- La substituting for Si in a stack of a-HfO2 and a-SiO2 between TiN(001) electrodes, with 1.7 extra O per nm², 9.6 Å from the electrode's outer plane at interface 2 (with the amorphous SiO2) and 1.2 Å from the boundary between the oxides, in the amorphous SiO2, at a site bonded to 4 O, 8.6×10¹³ per cm²: HSE06 (remark: one site in one model; the defect moves or rebonds away from this site; includes a wider rearrangement of the stack; a lone defect's would differ; a hybrid's energy for a metal is a doubtful reference; not checked against measurements) formation energy at the electrode's Fermi level (against double hcp La and Si) -2.64 eV
- V_O in a Ti3AlC(001)/m-HfO2(001)/Ti3AlC(001) stack, 4.3 Å from the electrode's outer plane at interface 2, in the monoclinic HfO2, at a site bonded to 4 Hf, 7.5×10¹³ per cm²: LAK (remark: one site in one model; far spins add noise; not checked against measurements) formation energy at the metal gate Fermi level, chemical potential from O2 molecules 6.53 eV, energy change on transferring O from this site to an interstitial site within the gate metal (negative if favorable) 2.69 eV, reaction energy for O scavenging from this site by an existing C vacancy in the electrode (negative = exothermic) 1.37 eV, relocation energy of oxygen from this site to the nearest interface (negative if favorable) 1.30 eV